First-principles data

At the HSE level, PdC₈O₂N₂H₁₀I₂ (P1̄) shows a calculated least direct gap of 3.68 eV, a calculated band gap with spin-orbit coupling of 3.32 eV and a calculated least direct gap with spin-orbit coupling of 3.56 eV.
At the r2SCAN+rVV10 level, ordered Ba₀.₇₅Ca₀.₂₅Se (P4/mmm) shows an energy above hull of 61 meV/atom, a cohesive energy of 4.78 eV/atom and a density of 4.71 g/cm³.
According to r2SCAN+rVV10, Ba₆Bi₂PTe (P2₁/c) has a field gradient Vzz (Te) of -6.08 ×10²¹ V/m² and a field gradient's asymmetry (Te) of 0.99.
According to HSE, Sc₂AlCrO₆ (R3) has a sizes of the largest moments within atomic spheres (Cr) of 2.43 μB.
At the r2SCAN+rVV10 level, MnAuTe₂ (P2₁/m) shows a formation energy of -0.22 eV/atom.
At the r2SCAN with spin–orbit coupling level, C₁₆H₁₀F₄O₂S₂ (C2/c) shows a valence spin splitting of 0.00 meV, a valence spin splitting coefficient α of 0.00 eV Å, a conduction spin splitting of 0.00 meV and a conduction spin splitting coefficient α of 0.00 eV Å.
According to r²SCAN, tetragonal Mo₂NiB₂ has a field gradient Vzz (Mo) of -4.25 ×10²¹ V/m², a field gradient's asymmetry (Mo) of 0.16, a quadrupole coupling size (Mo) of 2.26 MHz, a highest NQR line (Mo) of 0.675 MHz, a field gradient Vzz (Ni) of -2.06 ×10²¹ V/m² and a field gradient's asymmetry (Ni) of 0.00.
According to r²SCAN, CsTlPb (Cm) has an electrons per atom (filled shells, Pb 6s) of 1.7, a band centre from the Fermi level (filled shells, Pb 6s) of -8.15 eV, an electrons per atom (filled shells, Pb 6p) of 2.6 and a band centre from the Fermi level (filled shells, Pb 6p) of -1.85 eV.
According to r2SCAN+rVV10 shifted to the HSE06 gap, C₄H₈CdO₆ (P2₁/c) has an onset of direct absorption at 1 per μm of 6.67 eV, a calculated onset above band gap of 0.41 eV, an onset of direct absorption at 10 per μm of 7.46 eV, a direct absorption at 589 nm of 0.00 per μm and an efficiency of an ideal solar cell 0.5 μm thick by direct absorption of 0.0 %.
At the r²SCAN level, Na2AgYF6 (P21/c) shows a formation energy of -3.14 eV/atom.
At the r2SCAN+rVV10 level, Y₅Bi₃ (P6₃/mcm) shows a formation energy of -0.89 eV/atom.
At the r²SCAN level, Pt₃In₂Sn₂ (C2/m) shows a resistivity times mean free path along worst axis of 23.2 ×10⁻¹⁶ Ω m².
At the r²SCAN level, ScNi₂P₂ (I4/mmm) shows an absorption of a small sphere in water (400 to 700 nm) of 16 μm²/μm³ and an absorption of a small sphere in water (700 to 1350 nm) of 5.7 μm²/μm³.
According to r2SCAN+U, CuUF6 (P-1) has an electron effective mass of 1.80 m_e.
According to r2SCAN with spin–orbit coupling, ordered CuIn₀.₅Ga₀.₅S₂ (I4̄) has a valence split off energy of 0.052 eV, a valence spin splitting of 0.00 meV, a valence spin splitting coefficient α of 0.06 eV Å and a conduction spin splitting of 0.00 meV.
According to r²SCAN, SrTiF6 (Fm-3m) has an elastic constant (C11) of 142 GPa, an elastic constant (C12) of 9.5 GPa and an elastic constant (C44) of 6.1 GPa.